Hf4MnRh3 (P4/mmm) / DFT-HSE06 / calculated band gap 0.00 eV
ZrTi4Co (P4/mmm, No. 123) / HSEsol / calculated band gap 0.00 eV